Calculated properties

1. Ni3CuAl4 in Pmmm, neutral Ni on the Cu site, 32-atom simulation cell: r2SCAN electronic DOS in a window of about ±0.4 eV centered on the Fermi energy 0.349 states/eV per atom
2. ScGe2TaO8 in I-4, neutral vacancy on the Ge sublattice (site 2 of 2), 24-atom simulation cell: HSE06 mean radial shift ⟨Δr⟩ of the defect's first neighbours (negative if inward) 0.147 Å, maximum change in position of a host atom 0.163 Å
3. In3Al3GaP2As5 in Cm: PBEsol electron band mass 0.07 mₑ
4. Ca3La2 in R-3m, neutral vacancy on the La sublattice, 35-atom simulation cell: r2SCAN+SOC electronic DOS in a window of about ±0.4 eV centered on the Fermi energy 1.300 states/eV per atom
5. Fe2TiO5 in C2/c, Ti-site Ta, 1 in every 4 substituted: PBEsol (remark: doubtful) total spin moment ms of the cell 0.338 μB, largest on-site spin moment 3.464 μB
6. Fe5Ni7(100) surface in C2/m, slab thickness = 5.3 Å: WC (remark: doubtful: it includes the strain energy of another functional's geometry) surface energy 2.94 J m⁻²
7. ordered Hf0.25Zr0.75O2 in Cm, neutral vacancy on the O sublattice (site 5 of 8), 36-atom simulation cell: r2SCAN mean radial shift ⟨Δr⟩ of the defect's first neighbours (negative if inward) -0.003 Å, maximum change in position of a host atom 0.056 Å
8. Nb2FeB2 in P4/mbm: LDA magnetic moment per atom 0.31 Bohr magnetons per atom